At the r2SCAN meta-GGA level, CuCmOS (space group P4/nmm) shows an electron density of states mass of 0.30 m_e, an effective density of conduction states at 300 K of 4.2e+18 per cm³, a distance to the next conduction band of its spin of 0.47 eV, a hole mass of 1.4 m_e, a hole density of states mass of 2.8 m_e and an effective density of valence states at 300 K of 1.2e+20 per cm³.
According to r2SCAN meta-GGA, In3Ta3O6(BO3)2 (space group P-62m) has an electron density of states mass of 0.70 m_e, an effective density of conduction states at 300 K of 1.5e+19 per cm³, a distance to the next conduction band of 0.37 eV, a hole mass of 1.1 m_e, a hole density of states mass of 1.6 m_e and an effective density of valence states at 300 K of 4.8e+19 per cm³.
At the r2SCAN+rVV10 level, C17H19MnO2 (space group P-1) shows an electron density of states mass of 10 m_e, an effective density of conduction states at 300 K of 8.1e+20 per cm³, a distance to the next conduction band of 0.00 eV, a hole density of states mass of 22 m_e, an effective density of valence states at 300 K of 2.6e+21 per cm³ and a distance to the next valence band of 0.00 eV.
At the r2SCAN meta-GGA level, KYTi2O6 (space group C2/c) shows an electron density of states mass of 9.3 m_e, an effective density of conduction states at 300 K of 7.2e+20 per cm³, a distance to the next conduction band of 0.00 eV, a hole mass of 3.0 m_e, a hole density of states mass of 2.7 m_e and an effective density of valence states at 300 K of 1.1e+20 per cm³.